DFT results

Crystal & Symmetry & Method & Result \\
\hline
monoclinic NiBaP$_2$ & P2$_1$/c & r²SCAN & cell volume per atom 22.0 Å^3/atom \\
LaAl2C2 & P-3m1 & r²SCAN & density ρ 5.14 g/cm³; E$_{hull}$ (compound itself excluded from the hull) -12 meV/atom; cohesive energy E$_c$ 5.62 eV/atom; total DOS at the Fermi energy 0.22 per eV per atom \\
Rb3LuGe3O9 & Pna21 & r²SCAN & high-frequency dielectric constant ε$_∞$ 2.69; wavenumber of the lowest optical phonon at the Γ point 19 cm⁻¹; highest zone-centre vibrational frequency including the LO shift 871 cm⁻¹ \\
Au3TlBi2 & P3m1 & GGA-PBE & cell volume per atom 26.7 Å^3/atom \\